DFT results

Task: estimate the ωB97X-D3(BJ) result for the transition state for gas-phase ligand exchange between PtCl₂(CO)₂ and GeH₄ to give PtHCl(CO)₂ and GeH₃Cl (step 1 of 2 on the singlet surface).
Answer: germanium–chlorine distance for the bond that the reaction forms 3.33 Å and Mayer bond order of the new Ge–Cl bond made by the reaction 0.00

Task: estimate the ωB97X-D3(BJ) result for GeClF₃ + HF → GeF₄ + HCl (gas-phase protonolysis).
Answer: length of the reacting Ge–Cl bond in the first reactant 2.08 Å, Ge–Cl Mayer bond order in the first reactant (reacting bond) 1.17, Ge partial charge in the first reactant (Hirshfeld scheme) 0.67 e, length of the hydrogen–fluorine bond that reacts in the second reactant 0.93 Å and Mayer bond order (MBO) of the reactive H–F bond in the second reactant 0.97